K₂MnV₂O₇ (P-42₁m, No. 113), neutral Va_K, 24 atoms/cell
functional: DFT (PBEsol)
total magnetization of the cell: 8.998 μ_B
highest spin magnetic moment among all atomic sites: 4.106 μ_B

LiMgVO₄ (Cmcm, No. 63), Pt_Li, 1 of 4 replaced
functional: DFT (PBEsol)
total magnetization of the cell: 0.996 μ_B
highest spin magnetic moment among all atomic sites: 0.310 μ_B